{"compound": "Pt₃Ag", "space_group": "C2/m", "system": "neutral O interstitial defect, supercell of 36 atoms", "method": "r²SCAN+D3(BJ)", "density of states within about 0.4 eV of the Fermi energy [states/eV per atom]": 0.940}
{"compound": "Hf₂FePdCu₂Al₂", "space_group": "Pmm2", "system": "substitutional Ni impurity at the Pd site, 1 in every 4 substituted", "method": "PBEsol", "density of states within about 0.4 eV of the Fermi energy [states/eV per atom]": 0.549, "total spin moment m_s of the cell [μ_B]": 0.000, "highest spin magnetic moment among all atomic sites [μ_B]": 1.317}
{"compound": "Ba₂CaRuO₆", "space_group": "I4/m", "system": "substitutional S impurity at the O site (site 2 of 2), 1 in every 18 substituted", "method": "r²SCAN", "remark": "not the ground state", "density of states within about 0.4 eV of the Fermi energy [states/eV per atom]": 0.327, "spin polarization near the Fermi level [%]": 88.10, "total spin moment m_s of the cell [μ_B]": 6, "highest spin magnetic moment among all atomic sites [μ_B]": 1.270}
{"compound": "Mo₃ScCo₈", "space_group": "C2", "system": "large pair separation", "method": "PBEsol", "density of states within about 0.4 eV of the Fermi energy [states/eV per atom]": 1.036, "spin polarization near the Fermi level [%]": -0.08, "total spin moment m_s of the cell [μ_B]": 1.796, "highest spin magnetic moment among all atomic sites [μ_B]": 0.521}
{"compound": "super-Cmcm InSb", "system": "substitutional Ag impurity at the In site (site 2 of 2), 1 in every 12 substituted", "method": "vdW-DF-cx", "density of states within about 0.4 eV of the Fermi energy [states/eV per atom]": 0.381}
{"compound": "NiAs-type AlP", "method": "MS1", "density of states within about 0.4 eV of the Fermi energy [states/eV per atom]": 0.149}
{"compound": "ZrMnIr", "space_group": "C2/m", "system": "substitutional Re impurity at the Mn site, 1 in every 12 substituted", "method": "SOGGA", "density of states within about 0.4 eV of the Fermi energy [states/eV per atom]": 0.917, "spin polarization near the Fermi level [%]": -0.59, "total spin moment m_s of the cell [μ_B]": 1.278, "highest spin magnetic moment among all atomic sites [μ_B]": 2.299}
{"compound": "Hf3Nb2Mo3C4", "space_group": "P3m1", "system": "Re substituting for Mo (site 2 of 3), 1 in 12", "method": "HSEsol", "remark": "doubtful: the cells may differ in a second way, such as a distortion that only some of them made, so their differences needn't come from the stated change", "density of states within about 0.4 eV of the Fermi energy [states/eV per atom]": 0.514}
{"compound": "La2CoGe2", "space_group": "C2/m", "method": "r²SCAN+rVV10", "density of states within about 0.4 eV of the Fermi energy [states/eV per atom]": 0.750}
{"compound": "CoNi₃CuAl₅", "space_group": "P4mm", "method": "PBEsol", "density of states within about 0.4 eV of the Fermi energy [states/eV per atom]": 0.416, "spin polarization near the Fermi level [%]": 3.13, "highest spin magnetic moment among all atomic sites [μ_B]": 0.369}
{"compound": "BaSnZnSb₂", "space_group": "Cmc2₁", "method": "r²SCAN", "density of states within about 0.4 eV of the Fermi energy [states/eV per atom]": 0.121}
{"compound": "MgIrRhAl", "space_group": "F-43m", "system": "neutral Ir antisite on the Mg site, supercell of 32 atoms", "method": "PBEsol", "density of states within about 0.4 eV of the Fermi energy [states/eV per atom]": 0.379}
{"compound": "Hf₂RuGe₂", "space_group": "P4/mbm", "system": "neutral Hf antisite on the Ru site, supercell of 30 atoms", "method": "HSE06", "density of states within about 0.4 eV of the Fermi energy [states/eV per atom]": 0.332}
{"compound": "LaSc2O4", "space_group": "Fd-3m", "method": "OFR2", "density of states within about 0.4 eV of the Fermi energy [states/eV per atom]": 0.394}
{"compound": "Ta₂WAlC₂", "space_group": "P3m1", "system": "neutral Al vacancy (next to 6 Al, 3 Ta and 3 W), supercell of 48 atoms", "method": "r²SCAN", "density of states within about 0.4 eV of the Fermi energy [states/eV per atom]": 0.314}
{"compound": "NbMo₃S₄Se₄", "system": "substitutional Fe impurity at the Mo site (next to 2 S and 4 Se) in a sheet, doped with 16.7% iron", "method": "TASK", "remark": "doubtful: the average over energy may be far from the value at the Fermi level itself, and can even change the other way", "density of states within about 0.4 eV of the Fermi energy [states/eV per atom]": 0.219}
{"compound": "Sr2IrZn", "space_group": "R3m", "system": "neutral Sr interstitial, 28-atom cell", "method": "r²SCAN", "density of states within about 0.4 eV of the Fermi energy [states/eV per atom]": 0.586}
{"compound": "YTiAu6", "space_group": "Pmm2", "method": "r²SCAN+SOC", "density of states within about 0.4 eV of the Fermi energy [states/eV per atom]": 0.475}
{"compound": "Nb₂Cr₃Si", "space_group": "P6₃/mmc", "system": "substitutional Ge impurity at the Si site, 1 in every 6 substituted", "method": "HSE06", "density of states within about 0.4 eV of the Fermi energy [states/eV per atom]": 0.322}
{"compound": "Y₈Sb₃PTe₄", "space_group": "R-3m", "system": "substitutional Pb impurity at the Sb site, 1 in every 6 substituted", "method": "r²SCAN", "density of states within about 0.4 eV of the Fermi energy [states/eV per atom]": 0.372}
{"compound": "Ti₃NbN₄", "space_group": "Pm-3m", "system": "substitutional Bi impurity at the Nb site, 1 in every 4 substituted", "method": "HISS", "density of states within about 0.4 eV of the Fermi energy [states/eV per atom]": 0.265}
{"compound": "Ti3Si", "space_group": "Pm-3n", "method": "PBEsol", "density of states within about 0.4 eV of the Fermi energy [states/eV per atom]": 1.403}
{"compound": "LaZn4", "space_group": "Cmcm", "method": "PBEsol+D3", "density of states within about 0.4 eV of the Fermi energy [states/eV per atom]": 0.615}
{"compound": "HfPd₆In", "space_group": "P4/mmm", "system": "neutral Pd antisite on the Hf site, supercell of 32 atoms", "method": "r²SCAN+SOC", "density of states within about 0.4 eV of the Fermi energy [states/eV per atom]": 0.636}
{"compound": "Ir₂ZnGa", "space_group": "Fm-3m", "system": "substitutional Cd impurity at the Ga site, 1 in every 8 substituted", "method": "HSE06", "density of states within about 0.4 eV of the Fermi energy [states/eV per atom]": 0.226}
{"compound": "Ni₆In₂C", "space_group": "Fm-3m", "system": "neutral C vacancy, supercell of 36 atoms", "method": "HSE06", "density of states within about 0.4 eV of the Fermi energy [states/eV per atom]": 0.319}
{"compound": "Mn₂Ge", "space_group": "P6₃/mmc", "system": "substitutional As impurity at the Mn site (11-fold site), 1 in every 24 substituted", "method": "r²SCAN+rVV10", "density of states within about 0.4 eV of the Fermi energy [states/eV per atom]": 0.551, "spin polarization near the Fermi level [%]": -27.02, "highest spin magnetic moment among all atomic sites [μ_B]": 3.566}
{"compound": "La₂RuZn₃", "space_group": "R-3m", "system": "neutral Zn antisite on the La site, supercell of 24 atoms", "method": "r²SCAN-L", "density of states within about 0.4 eV of the Fermi energy [states/eV per atom]": 0.672}
{"compound": "Pd₂AuBi", "space_group": "Fm-3m", "system": "substitutional Si impurity at the Bi site, 1 in every 8 substituted", "method": "r²SCAN+SOC", "density of states within about 0.4 eV of the Fermi energy [states/eV per atom]": 0.371}
{"compound": "PtCu₆", "space_group": "R-3", "system": "neutral Pt vacancy, supercell of 28 atoms", "method": "r²SCAN", "density of states within about 0.4 eV of the Fermi energy [states/eV per atom]": 0.322}
{"compound": "TaMoFe₄", "space_group": "F-43m", "system": "substitutional W impurity at the Mo site, 1 in every 4 substituted", "method": "r²SCAN", "density of states within about 0.4 eV of the Fermi energy [states/eV per atom]": 0.767, "spin polarization near the Fermi level [%]": 9.71, "total spin moment m_s of the cell [μ_B]": 38.75, "highest spin magnetic moment among all atomic sites [μ_B]": 2.475}
{"compound": "Nb₂VAu₂", "space_group": "I4/mmm", "system": "neutral vanadium antisite on the Au site, supercell of 25 atoms", "method": "r²SCAN", "density of states within about 0.4 eV of the Fermi energy [states/eV per atom]": 0.809}